* IrRhAl2 intermetallic (P4/mmm), (110) facet, 4.2 Å thick film: r²SCAN surface energy σ 2.29 J/m²
* NiPt intermetallic (R-3m), (10-10) facet, 4.6 Å thick film: EAM (force field) surface energy σ 2.54 J/m²
* LiMg2Pt intermetallic (Fm-3m), (110) facet, 11.3 Å thick film: WC (remark: doubtful: it includes the strain energy of another functional's geometry) surface energy σ 1.08 J/m²
* FeAlF5 (Immm), (100) surface, 3.6 Å film: PBEsol surface energy σ 0.49 J/m²